Compound, Symmetry, Case, Method, Remark, Result
ErBa2Cl7, "P21/c, No. 14", -, HSE, 4f levels left out, theoretical energy gap 6.3 eV
Sc2O, "C2/c, No. 15", -, r²SCAN, -, ρ(300 K) 64 μΩ·cm
PbAs2O6, "P-31m, No. 162", -, r²SCAN, -, optical dielectric constant calculated with r2SCAN 4.12
cubic spinel In5AgS8, "F-43m, No. 216", -, r²SCAN, -, magnetic moment 0.0 Bohr magnetons per atom
Sn17Ge2, "P1, No. 1", temperature: 300, "Boltzmann equation in PET-MAD, on a structure that the potential relaxed and DFT didn't", -, "MLIP-BTE fraction of phonon thermal conductivity arising from intermode tunneling at 300 K 18.67 %; relative weight of the four-phonon channel in the scattering of phonons that carry heat, from MLIP-based Boltzmann transport at 300 K 17.8 %; Λ at κ_cum/κ_L = 0.5 (MLP-based phonon BTE, 300 K) 19.4 nm; κ_L along a at 300 K (MLIP, BTE) 0.67 W/m-K; κ_L along b at 300 K (BTE, MLIP) 0.58 W/m-K; MLIP-based BTE lattice thermal conductivity along c at 300 K 0.64 W/m-K"
AuAgI2, "C2/c, No. 15", -, "HSEsol, of the electrons alone, at long wavelengths", -, birefringence Δn 0.384; optical refractive index 2.307
V3Mg3BaTlO12, "C2/c, No. 15", temperature: 300, Boltzmann equation in the hybrid HSE06, -, "direction-averaged lattice thermal conductivity κ_lat at 300 K from the HSE06 phonon BTE 1.31 W/m-K; HSE06-BTE phonon thermal conductivity at 300 K, minimised over all directions 1.07 W/m-K; κ_ph anisotropy ratio (max/min, 300 K, HSE06-BTE) 1.52; mode-averaged phonon linewidth normalized by frequency at 300 K with the HSE06 hybrid functional 3.9 %; off-diagonal share of the lattice thermal conductivity at 300 K in an HSE06 BTE calculation 44.67 %"
V2TiSc, "Fm-3m, No. 225", start: r²SCAN, G0W0@r2SCAN, -, G0W0 electron lifetime at 2 eV 6.3 fs; electron IMFP at 2 eV (G0W0) 1.2 nm; inelastic lifetime τ of 2 eV holes in the G0W0 approximation 2.4 fs; hole IMFP at 2 eV (G0W0) 0.7 nm; electron IMFP at 5 eV (G0W0) 0.3 nm